First-principles data

a mean-field microkinetic model on rev-vdW-DF2 (worse than guessing on published processes) predicts that the Rh(η4-C4H6)Cp/purge/(CH₃)₂NNH₂/purge sequence for thermal ALD of Rh on Rh(111) (doses: 10 Pa for 2 s then 100 Pa for 10 s, with 5 s purges) (remark: this model missed its lab check; the precursor already loosens a ligand as it lands; the model has no sink for the precursor's carbon, so any that stays limits growth; no growth of Rh, with solid C favoured; that may be false, as this functional puts deposition too far uphill) has a net Rh growth per cycle (100 °C) of 0.00 atoms/nm² and a net Rh growth per cycle (200 °C) of 0.00 atoms/nm².